First-principles data

We ran DFT (r2SCAN) on interstitial C in Mn3Sn2Ge (space group P6/mmm) and found that its binding energy for single-C insertion is -2.65 eV, its V(host + one C atom) − V(host) is 12.0 Å³ and its M_tot(host cell + one C atom) − M_tot(host cell) is -0.12 μ_B. We ran DFT (r2SCAN) on a carbon interstitial in hcp Fe and found that its binding energy for single-C insertion is 0.67 eV, its V(host + one C atom) − V(host) is 5.0 Å³ and its M_tot(host cell + one C atom) − M_tot(host cell) is -2.21 μ_B. We ran DFT (r2SCAN) on interstitial C in Mg2C3 (space group C2/m) and found that its binding energy for single-C insertion is -3.40 eV, its V(host + one C atom) − V(host) is 14.9 Å³ and its M_tot(host cell + one C atom) − M_tot(host cell) is 2 μ_B. We ran DFT (r2SCAN) on interstitial carbon in cubic Zr3Al3C (space group Fd-3m, no. 227) and found that its binding energy for single-C insertion is 1.50 eV, its V(host + one C atom) − V(host) is 2.7 Å³ and its M_tot(host cell + one C atom) − M_tot(host cell) is 0.00 μ_B.